First-principles data

Q: What does r2SCAN give for MnCoGe4 (space group I4/m)?
A: The calculated electronic band gap is 0.0 eV.

Q: What does r2SCAN give for a neutral Hf vacancy in pyrochlore Y2Hf2O7 (space group Fd-3m) (Hf-rich)?
A: The defect formation enthalpy ΔHf is 15.0 eV.

Task: estimate the HSE06 result for Cu₂GaTe₃ (space group Cc).
Answer: calculated electronic band gap 0.0 eV

Q: What does r2SCAN+rVV10 give for Hg₃Zn₂Se₄S (space group Imm2)?
A: The shear elastic modulus is 18 GPa and the Young's modulus is 49 GPa.